Computed values

RbLuF₄ [Cmcm, orthorhombic] was studied in r2SCAN meta-GGA, where its electron density of states mass equals 0.57 m_e, its effective density of conduction states at 300 K equals 1.1e+19 per cm³, its distance to the next conduction band equals 1.68 eV, its hole mass equals 34 m_e, its hole density of states mass equals 23 m_e and its effective density of valence states at 300 K equals 2.8e+21 per cm³.
TlCeS2Cl [P21/m] was studied in r2SCAN+rVV10, where its electron density of states mass equals 28 m_e, its effective density of conduction states at 300 K equals 3.7e+21 per cm³, its distance to the next conduction band equals 0.00 eV, its hole mass equals 1.1 m_e, its hole density of states mass equals 1.9 m_e and its effective density of valence states at 300 K equals 6.6e+19 per cm³.
Within r2SCAN meta-GGA, K₂UO₂Se₂ [C2/m, monoclinic] is found to have an electron density of states mass of 26 m_e, an effective density of conduction states at 300 K of 3.3e+21 per cm³, a distance to the next conduction band of 0.00 eV, a hole mass of 3.7 m_e, a hole density of states mass of 10 m_e and an effective density of valence states at 300 K of 8.3e+20 per cm³.
Within r2SCAN+rVV10, Rb₅KCl₆ [C2/m, monoclinic] is found to have an electron density of states mass of 0.43 m_e, an effective density of conduction states at 300 K of 7.1e+18 per cm³, a distance to the next conduction band of 1.84 eV, a hole mass of 3.9 m_e, a hole density of states mass of 8.8 m_e and an effective density of valence states at 300 K of 6.5e+20 per cm³.
Within r2SCAN+rVV10, TlAg₂SbCl₆ [R3̄, rhombohedral] is found to have an electron density of states mass of 3.2 m_e, an effective density of conduction states at 300 K of 1.5e+20 per cm³, a distance to the next conduction band of 0.49 eV, a hole mass of 2.8 m_e, a hole density of states mass of 4.4 m_e and an effective density of valence states at 300 K of 2.3e+20 per cm³.
Gd₃OsO₇ [Amm2, orthorhombic] was studied in r2SCAN meta-GGA, where its electron density of states mass equals 1.0 m_e, its effective density of conduction states at 300 K equals 2.6e+19 per cm³, its distance to the next conduction band of its spin equals 0.40 eV, its distance to the conduction bottom of the other spin equals 0.02 eV, its hole mass equals 4.0 m_e and its hole density of states mass equals 7.7 m_e.
Within r2SCAN meta-GGA, LiCa₃RuO₆ [R3̄c, rhombohedral] is found to have an electron density of states mass of 8.0 m_e, an effective density of conduction states at 300 K of 5.7e+20 per cm³, a distance to the next conduction band of its spin of 0.00 eV, a hole mass of 5.6 m_e, a hole density of states mass of 13 m_e and an effective density of valence states at 300 K of 1.1e+21 per cm³.
Within r2SCAN+rVV10, Rb₄GeTcS₆ [P1, triclinic] is found to have an electron density of states mass of 5.8 m_e, an effective density of conduction states at 300 K of 3.5e+20 per cm³, a distance to the next conduction band of its spin of 0.00 eV, a hole mass of 32 m_e, a hole density of states mass of 12 m_e and an effective density of valence states at 300 K of 1.1e+21 per cm³.
Ba₃CdPtO₆ [R3̄c, rhombohedral] was studied in r2SCAN meta-GGA, where its electron density of states mass equals 2.5 m_e, its effective density of conduction states at 300 K equals 1e+20 per cm³, its distance to the next conduction band equals 0.00 eV, its hole mass equals 2.5 m_e, its hole density of states mass equals 5.3 m_e and its effective density of valence states at 300 K equals 3.1e+20 per cm³.
Within r2SCAN+rVV10, SrLa₂Se₄ [Fd3̄m, cubic] is found to have an electron density of states mass of 1.0 m_e, an effective density of conduction states at 300 K of 2.6e+19 per cm³, a distance to the next conduction band of 0.00 eV, a hole mass of 1.4 m_e, a hole density of states mass of 6.3 m_e and an effective density of valence states at 300 K of 3.9e+20 per cm³.
CH₆N₈O₅ [P2₁/m, monoclinic] was studied in r2SCAN+rVV10, where its electron density of states mass equals 24 m_e, its effective density of conduction states at 300 K equals 2.9e+21 per cm³, its distance to the next conduction band equals 0.00 eV, its hole mass equals 24 m_e, its hole density of states mass equals 14 m_e and its effective density of valence states at 300 K equals 1.3e+21 per cm³.
Sr₃S₂Cl₂ [C2/m, monoclinic] was studied in r2SCAN+rVV10, where its electron density of states mass equals 0.91 m_e, its effective density of conduction states at 300 K equals 2.2e+19 per cm³, its distance to the next conduction band equals 1.21 eV, its hole mass equals 2.3 m_e, its hole density of states mass equals 4.3 m_e and its effective density of valence states at 300 K equals 2.3e+20 per cm³.
Ba₂AgSbO₆ [I4/m, tetragonal] was studied in r2SCAN meta-GGA, where its electron density of states mass equals 11 m_e, its effective density of conduction states at 300 K equals 8.9e+20 per cm³, its distance to the next conduction band equals 4.15 eV, its hole mass equals 3.5 m_e, its hole density of states mass equals 10 m_e and its effective density of valence states at 300 K equals 8.3e+20 per cm³.
Within r2SCAN meta-GGA, Sr3Ta2O8 [C2/c] is found to have an electron density of states mass of 4.4 m_e, an effective density of conduction states at 300 K of 2.3e+20 per cm³, a distance to the next conduction band of 0.05 eV, a hole mass of 8.5 m_e, a hole density of states mass of 12 m_e and an effective density of valence states at 300 K of 9.8e+20 per cm³.
K₂ZrTeS₂ [Cmcm, orthorhombic] was studied in r2SCAN+rVV10, where its electron density of states mass equals 1.2 m_e, its effective density of conduction states at 300 K equals 3.3e+19 per cm³, its distance to the next conduction band equals 0.73 eV, its hole mass equals 0.83 m_e, its hole density of states mass equals 1.2 m_e and its effective density of valence states at 300 K equals 3.1e+19 per cm³.
Within r2SCAN meta-GGA, CuInZrS₃ [Cmcm, orthorhombic] is found to have an electron density of states mass of 1.3 m_e, an effective density of conduction states at 300 K of 3.5e+19 per cm³, a distance to the next conduction band of 0.01 eV, a hole mass of 0.52 m_e, a hole density of states mass of 0.75 m_e and an effective density of valence states at 300 K of 1.6e+19 per cm³.